Crystal  Symmetry  Case  Functional  Result
rhombohedral copper chromium diselenide (CuCrSe2)  R3m  neutral selenium-site vacancy (6-fold site), 28-atom cell  PBE  electronic DOS in a window of about ±0.4 eV centered on the Fermi energy 0.165 states/eV per atom; spin polarization around the Fermi energy 88.75 %; cell spin magnetic moment 21 Bohr magnetons; maximum site-projected spin moment 3.182 Bohr magnetons
MgCd2SeTe2  Cm  (010) surface, 6.7 Å film  PBEsol  ionization potential 5.56 eV